ZnPt₄Ca₂Si₃ (P4̄m2) was studied in DFT (r2SCAN), where its mean Bader charge on calcium atoms equals 1.45 e, its mean Bader charge on platinum atoms equals -1.52 e, its mean Bader charge on zinc atoms equals 0.44 e and its mean Bader charge on silicon atoms equals 0.91 e.